## I1 In3 S1 Te1 in P3m1, using the In₃TeSeS cell parameters
DFT (r2SCAN) results
remark: doubtful
density of electronic states g(E) within roughly 0.2 eV on either side of the Fermi level: 0.372 states/eV per atom

## Ba2 In3 Zn1 in Cm, using the Ba₂MgIn₃ cell parameters
DFT (PBEsol) results
density of electronic states g(E) within roughly 0.2 eV on either side of the Fermi level: 0.543 states/eV per atom
directionally averaged bare plasma frequency: 2.674 eV
ρ × λ (directional average): 30.64 10⁻¹⁶ Ω m²

## Nb4 W1 in C2/m
OFR2 results
density of electronic states g(E) within roughly 0.2 eV on either side of the Fermi level: 1.207 states/eV per atom

## Ag4 Mg3 Ti1 in P4/mmm
DFT (LDA) results
density of electronic states g(E) within roughly 0.2 eV on either side of the Fermi level: 0.603 states/eV per atom

## Ag3 Ni1 Pd1 in P2/m
DFT (LDA) results
density of electronic states g(E) within roughly 0.2 eV on either side of the Fermi level: 0.582 states/eV per atom
largest on-site spin moment: 0.002 Bohr magnetons

## PtAu3 in P4/mmm
hybrid DFT (HSE06) results
density of electronic states g(E) within roughly 0.2 eV on either side of the Fermi level: 0.286 states/eV per atom
average Fermi velocity: 11.80 10⁵ m/s

## Ag1 In3 La2 in P3m1, pressurized to 1.5 GPa
DFT (r2SCAN) results
density of electronic states g(E) within roughly 0.2 eV on either side of the Fermi level: 0.158 states/eV per atom

## BaSi2 in P6/mmm, +0.5% uniaxial strain along [11-20]
PBEsol+SOC results
density of electronic states g(E) within roughly 0.2 eV on either side of the Fermi level: 0.600 states/eV per atom
average Fermi velocity: 5.600 10⁵ m/s

## Nb7Ge in Pm-3
DFT (LDA) results
density of electronic states g(E) within roughly 0.2 eV on either side of the Fermi level: 0.882 states/eV per atom

## C2 N3 Ta2 W3 in P3m1
r2SCAN+SOC results
density of electronic states g(E) within roughly 0.2 eV on either side of the Fermi level: 0.205 states/eV per atom

## Ge3 Mo1 Si1 Ti1 in C2, biaxially strained by -1.5% in the (010) plane
r2SCAN+SOC results
density of electronic states g(E) within roughly 0.2 eV on either side of the Fermi level: 0.327 states/eV per atom
mean in-plane normal stress in the tension-positive convention: -5.579 GPa

## Nb1 Sn2 Ta2 in P4/mbm
HISS results
density of electronic states g(E) within roughly 0.2 eV on either side of the Fermi level: 0.451 states/eV per atom

## Cu1 Ni2 Zr1 in P4/mmm, using the TiNi₂Cu cell parameters
DFT (LDA) results
density of electronic states g(E) within roughly 0.2 eV on either side of the Fermi level: 0.394 states/eV per atom
average Fermi velocity: 3.932 10⁵ m/s

## B2 Rh3 Y1 in P6/mmm
PBEsol+SOC results
density of electronic states g(E) within roughly 0.2 eV on either side of the Fermi level: 0.393 states/eV per atom

## Al2 Ni1 Ti1 in Cmcm
N12 results
density of electronic states g(E) within roughly 0.2 eV on either side of the Fermi level: 0.635 states/eV per atom

## Cu2Ga3 in P-3m1, +1.5% uniaxial strain along [0001]
MGGAC results
density of electronic states g(E) within roughly 0.2 eV on either side of the Fermi level: 0.341 states/eV per atom

## Mg1 Nb2 Ni3 in P4/mmm, biaxially strained by -1.6% in the (001) plane
hybrid DFT (HSE06) results
density of electronic states g(E) within roughly 0.2 eV on either side of the Fermi level: 0.411 states/eV per atom
energy relative to the unstrained structure: 6.392 meV per atom
mean in-plane normal stress in the tension-positive convention: -4.905 GPa

## Al1 Cu2 Si2 in P3̄m1
optB86b-vdW results
density of electronic states g(E) within roughly 0.2 eV on either side of the Fermi level: 0.352 states/eV per atom

## Hf1 S2 Te2 Zr1 in P3̄m1
rVV10 results
density of electronic states g(E) within roughly 0.2 eV on either side of the Fermi level: 0.345 states/eV per atom

## Cr1 Pb1 S2 in R3̄m
DFT (r2SCAN) results
density of electronic states g(E) within roughly 0.2 eV on either side of the Fermi level: 0.456 states/eV per atom
average Fermi velocity: 3.791 10⁵ m/s
degree of spin polarisation around EF: 72.88 %
largest on-site spin moment: 2.847 Bohr magnetons

## Al2 Mo1 Ti3 in P4/mmm
DFT (LDA) results
density of electronic states g(E) within roughly 0.2 eV on either side of the Fermi level: 0.648 states/eV per atom

## Au1 C1 Nb2 in R3m
rev-vdW-DF2 results
density of electronic states g(E) within roughly 0.2 eV on either side of the Fermi level: 0.702 states/eV per atom
average Fermi velocity: 3.732 10⁵ m/s

## RhPt4Al5 in P4/m
hybrid DFT (HSE06) results
remark: doubtful
density of electronic states g(E) within roughly 0.2 eV on either side of the Fermi level: 0.231 states/eV per atom

## Pd3 W1 in I4/mmm, uniaxially strained by +2% along [110]
SCAN results
density of electronic states g(E) within roughly 0.2 eV on either side of the Fermi level: 0.612 states/eV per atom
average Fermi velocity: 4.244 10⁵ m/s